First-principles data

With r2SCAN+rVV10, we obtain for Ba(110) in contact with ZrSi(111) (FeB type) a work of separation (WoS) of 1.49 J/m², a W<sub>ad</sub> (capped at 2γ_metal) of 0.80 J/m², an equilibrium wetting angle θ<sub>eq</sub> of 0 ° and an equilibrium interface separation d<sub>eq</sub> of 2.02 angstrom.
Calculations on the NbO/ZnO(000-1) interface with r2SCAN with HSE06 band edges (remark: this method failed its lab check) yield a Schottky barrier Φ<sub>n</sub> of -0.37 eV and a Schottky barrier Φ<sub>p</sub> of 2.87 eV.